Calculated properties

4H-SiC, complex formed by gallium substituting for silicon and a carbon monovacancy (GaSi–VC), 4H polytype, charge 0, spin 1/2, on the hexagonal site of Si and the quasi-cubic site of C, about Cs symmetry, nucleus: Si with 4 C at 1.88 to 1.91 Å, 3.05 Å from the atom with the most spin by DFT-HSE06 (remark: the isotropic part lacks core polarization) -> ²⁹Si isotropic hf coupling (Axx + Ayy + Azz)/3 -21.5 MHz, anisotropic part b of the silicon-29 hyperfine interaction (where A∥ = a + 2b) -2.47 MHz